Simulation summary

GGA-PBEsol gives B$_2$PAs [R3m, #160] (under biaxial strain of +1.2% in the (10-10) plane) an electron band mass of 0.30 m_0.
GGA-PBEsol predicts that W$_3$MoO$_{12}$ [Pmmm, #47] (remark: doubtful) has an electron band mass of 0.22 m_0.
HSE predicts that CsCuSe [Cmcm, #63] has an electron band mass of 0.39 m_0.
r2SCAN+D3(BJ) predicts that IAtCl2 [P-1] has an electron band mass of 0.85 m_0.
GGA-PBEsol predicts that Mg$_2$Cd$_3$S$_3$Se$_2$ [Imm2, #44] (uniaxial strain ε = +1% along [001]) has an electron band mass of 0.15 m_0.
mBEEF gives Al$_4$SnSiSe$_2$ [I-4, #82] an electron band mass of 0.37 m_0.
LDA predicts that Si$_2$SSe$_3$ [C2/m, #12] (C2/m site ordering, fraction of unlike pairs = 50%) has an electron band mass of 0.89 m_0.
r²SCAN gives hafnia (HfO$_2$) [Pbcn, #60] (uniaxial strain ε = +1.5% along [001]) an electron band mass of 0.99 m_0.
rVV10 predicts that C$_7$H$_7$ClO$_4$ [P-1, #2] (under biaxial strain of +1.5% in the (010) plane) (remark: doubtful) has an electron band mass of 6.27 m_0.
HSE predicts that calcium fluorosilicate (CaSiF₆) [R3̄] has an electron band mass of 0.61 m_0.
WC predicts that Ni2In-type barium fluoride has an electron band mass of 0.60 m_0.
LDA gives Fr$_2$AsOF$_5$ [I4mm, #107] (uniaxial strain ε = -2.4% along [110]) an electron band mass of 0.64 m_0.
vdW-DF3-opt1 gives spinel ZnGa2O4 [Fd-3m] (+1.6% uniaxial strain along [001]) an electron band mass of 0.23 m_0.
LDA gives C$_6$H$_8$P$_2$ [P2$_1$/c, #14] an electron band mass of 0.49 m_0.
r²SCAN gives anti-K2NiF4-type K$_4$OBr$_2$ (uniaxial strain ε = +2% along [110]) an electron band mass of 0.42 m_0.
HSE predicts that Ba$_2$Sr$_2$Se$_3$Te [I4/mmm, #139] (at a pressure of 8 GPa) has an electron band mass of 0.34 m_0.
r²SCAN gives SnSi$_4$O$_9$ [C2, #5] (at a pressure of 1.5 GPa) (remark: doubtful) an electron band mass of 1.43 m_0.
WC gives AgHgSI [Pmma] (+2.4% biaxial strain in the (001) plane) an electron band mass of 0.23 m_0.
rev-vdW-DF2 predicts that CdAt2 [P63mc] has an electron band mass of 0.11 m_0.
GGA-PBEsol gives KScSe$_2$ [P3m1, #156] (remark: doubtful) an electron band mass of 0.96 m_0.
optB88-vdW predicts that wolframite-type indium vanadate (under biaxial strain of +2% in the (100) plane) has an electron band mass of 2.22 m_0.
rVV10 predicts that C$_{16}$H$_4$Cl$_4$N$_4$ [P-1, #2] (under biaxial strain of -0.5% in the (001) plane) (remark: doubtful) has an electron band mass of 5.20 m_0.
r²SCAN gives tin niobate (SnNb$_2$O$_6$) [C2/c, #15] (under uniaxial strain of -3.6% in the [100] direction, other dimensions fixed) (remark: doubtful) an electron band mass of 1.44 m_0.
GGA-PBEsol gives TlCu$_2$InCl$_6$ [R-3, #148] an electron band mass of 0.39 m_0.
GGA-PBEsol gives Sr$_2$AuP [R3m, #160] an electron band mass of 0.36 m_0.
LDA gives WAlO4 [C2/m] (+3% biaxial strain in the (100) plane) (remark: doubtful) an electron band mass of 2.04 m_0.
rev-vdW-DF2 predicts that γ-GaSe [R3m] (+1% uniaxial strain along [11-20]) has an electron band mass of 0.09 m_0. Experiment gives unstrained GaSe (phase not stated) an electron mass of 1.6 m_e (along c).
r²SCAN gives X2 phase YSO ((001) biaxial strain, ε$_∥$ = +2%, ε$_⊥$ = 0) an electron band mass of 0.57 m_0.
HSE06+D3 gives C$_{13}$H$_9$BrN$_2$O$_2$Te [P2$_1$/c, #14] an electron band mass of 4.22 m_0.
GGA-PBEsol predicts that NaScAg2Cl6 [R3] (at 6 GPa) (remark: doubtful) has an electron band mass of 2.45 m_0.
r²SCAN gives V$_2$AgO$_6$ [P-1, #2] an electron band mass of 2.81 m_0.
LDA predicts that C7H8O2Te [P-1] (at 1 GPa) has an electron band mass of 1.88 m_0.